According to PBEsol+D3(BJ), an ordered In₀.₄Al₀.₆P(100) slab (No. 5) (17.8 Å slab) has an ionization potential of 4.65 eV.

According to rev-vdW-DF2, RuSn3Pb5 (Amm2) has a density of states within about 0.4 eV of the Fermi energy of 0.628 states/eV per atom.

According to HSE06, a GaNi₂Y(11-20) slab (No. 166) (12.3 Å slab) has a density of states within about 0.2 eV of the Fermi energy of 0.537 states/eV per atom.

At the r²SCAN level, the (010) surface of LiCNS (Pnma) (5.4 Å film) (remark: doubtful: the cells may differ in a second way, such as a distortion that only some of them made, so their differences needn't come from the stated change) shows an ionization potential of 6.72 eV.